Computed values

According to GGA-PBEsol, 0.8 µm of In4AsP3, doped to 1e15 cm⁻³ has an energy relative to the phase-separated binaries of 4.5 meV per atom. At the GGA-PBEsol level, a 10 µm, 2×10¹⁵ cm⁻³ doped 2H-AlGaN2 drift layer shows an energy relative to the phase-separated binaries of 7.9 meV per atom. According to GGA-PBEsol, GaInAs2 with −1.2% applied strain has an energy relative to the phase-separated binaries of 20.0 meV per atom. According to GGA-PBEsol, a 0.6-micrometre layer of AlAs containing 2 × 10¹⁵ dopant atoms per cubic centimetre has an energy relative to the phase-separated binaries of 0.0 meV per atom.